(101) surface of α-cristobalite SiO2 with 4.9 Q³ silanols/nm², band of the antisymmetric deformation of CH3 bonded to N (8 modes per cell) at the reacting site before the step O-Hf(C5H5)(NMe2)2* → O-HfH(C5H5)(NMe2)* + MeN=CH2 (earlier: HfCp(NMe2)3 binds at O-H and loses NMe2 as HNMe2), A_cell = 1.6 nm² by r2SCAN+rVV10 (remark: not checked against measurements) -> infrared intensity (per cell, field normal to the surface) 18 km/mol
NH2/NH-terminated β-Si3N4(0001) (6.0 NH2 nm⁻², 6.0 NH nm⁻²), band of the bend of NH bonded to two Si (the highest in wavenumber of 3 such; one mode per cell) at the reacting site after the step Mo(CO)6 → Mo(CO)5* + CO, A_cell = 1.5 nm² by r2SCAN+rVV10 (remark: not checked against measurements; the product may have lower forms) -> infrared intensity (per cell, field normal to the surface) 9.6 km/mol